Calculated properties

[SevenNet-l3i5 (machine-learned potential)] V3GaO8 in Cm, -1.2% uniaxial strain along [010]: energy relative to the unstrained cell = 0.893 meV/atom, uniaxial stress, positive in tension = -1.976 GPa
[DFT (PBEsol)] tetragonal Ga5SbAs4 in I-4: elastic Debye temperature = 314.1 K
[HSE06 hybrid DFT] monoclinic MgAu2Sn in Pm (remark: doubtful: it includes the strain energy of another functional's geometry): energy of formation = -0.32 eV per atom
[LDA (VWN)] tetragonal TaV2Mo5 in I4/mmm, with the lattice vectors of TaNb2Mo5: density of states within about 0.2 eV of the Fermi level = 0.603 states/eV per atom
[r²SCAN+rVV10+SOC] orthorhombic Hf2Zn2Sn in Cmmm: volume = 18.1 Å³ per atom
[B3PW91] monoclinic CsAlTe2 in C2, with the lattice vectors of CsGaTe2: calculated smallest direct gap = 3.574 eV
[PET-OMat-S (machine-learned potential)] hexagonal NaGeP in P6_3mc: bulk modulus = 38 GPa
[AM05] rhombohedral NaLa2TaS6 in R3 (remark: doubtful: it includes the strain energy of another functional's geometry): energy of formation = -1.48 eV per atom
[r2SCAN meta-GGA] ramsdellite TiO2 in Pnma, at 10 GPa: calculated band gap = 3.01 eV [experimental value: TiO2 (anatase, I41/amd) at ambient pressure: band gap 3.2 eV (bulk)]
[DFT-LDA] monoclinic Bi4SOSe2Cl4 in Cm, +1.5% uniaxial strain parallel to [001]: energy relative to the unstrained cell = 0.474 meV/atom, uniaxial stress, positive in tension = 0.419 GPa
[PET-OMat-S (machine-learned potential)] rhombohedral Ge7Si in R3m: lowest optical phonon at the zone centre (negative if imaginary) = 51.24 cm⁻¹
[r2SCAN meta-GGA] zincblende beryllium monoxide, under biaxial strain of -1% in the (110) plane: energy relative to the unstrained cell = 2.560 meV/atom, mean in-plane stress, positive in tension = -5.517 GPa
[DFT (PBEsol)] rhombohedral SnGe3 in R-3m, +1% uniaxial strain parallel to [11-20] (remark: without LO-TO splitting): top optical phonon = 266 cm⁻¹
[vdW-DF-cx] cubic TiZrZn2 in Fm-3m, with the lattice vectors of HfZrZn2: density of states within about 0.2 eV of the Fermi level = 0.409 states/eV per atom
[DFT-LDA] orthorhombic ScAuCu in Cmcm: density of states within about 0.2 eV of the Fermi level = 0.533 states/eV per atom
[HSE06 hybrid DFT] monoclinic ZnPd2Si2 in C2/m: volume = 16.0 Å³ per atom
[LAK] rhombohedral HfTiWC2 in R3m: density of states within about 0.2 eV of the Fermi level = 0.246 states/eV per atom
[DFT (PBEsol)] hexagonal HfAg2 in P6/mmm (remark: without LO-TO splitting): top optical phonon = 191 cm⁻¹
[r²SCAN+rVV10] tetragonal copper(I) antimonide (Cu3Sb) in I4/mmm, with the lattice vectors of Ni3Sb: density of states within about 0.2 eV of the Fermi level = 0.337 states/eV per atom, mean Fermi velocity = 8.543 10⁵ m/s
[DFT (PBEsol)] Ta4CuPtAl4 in Amm2: calculated band gap = 0.00 eV
[r2SCAN meta-GGA] orthorhombic SrCaPd2Au8 in Imm2: calculated band gap = 0.00 eV
[TASK] monoclinic BiAsSeTe2 in P2/m: hole mass (harmonic mean over directions) = 0.293 m_e
[r²SCAN+SOC] Ta5Ge in Cmmm: density of states within about 0.2 eV of the Fermi level = 0.664 states/eV per atom
[r²SCAN+D3(BJ)] ZnBiI in Cmcm (remark: without LO-TO splitting): top optical phonon = 191 cm⁻¹
[r2SCAN meta-GGA] monoclinic CaPbSn2Te4 in P2/m: volume = 33.3 Å³ per atom
[HSE06 hybrid DFT] rhombohedral BaZn2Ni in R3m: energy of formation = -0.18 eV per atom
[r²SCAN+rVV10] tetragonal silver tetrathiotungstate (Ag2WS4) in I-42m: lattice constant a = 5.911 Å, lattice constant c = 9.599 Å, density = 5.227 g/cm³, mean distance to the nearest neighbour = 2.318 Å
[PET-OMat-S (machine-learned potential)] TaIr2Ga in P4/mmm: energy of formation = -0.58 eV per atom
[LAK] tetragonal CaHfN2 in I-42d: hole mass (harmonic mean over directions) = 1.385 m_e
[PET-MAD-S 1.6 (machine-learned potential)] tetragonal B7NP6 in I-4m2: volume = 10.9 Å³ per atom
[DFT (PBEsol)] orthorhombic LuAl2N3 in Imm2: hole mass (harmonic mean over directions) = 1.582 m_e, shear modulus (Hill average) = 65.92 GPa, Young's modulus (Hill average) = 175.0 GPa, Poisson's ratio (Hill average) = 0.328, longitudinal speed of sound in a polycrystal = 6.466 km/s
[DFT (PBEsol)] full-Heusler YPd2Sn: density of states within about 0.2 eV of the Fermi level = 0.515 states/eV per atom, mean Fermi velocity = 5.133 10⁵ m/s, Drude plasma energy (mean over directions) = 4.404 eV, resistivity times mean free path, ρλ (mean over directions) = 14.35 10⁻¹⁶ Ω m²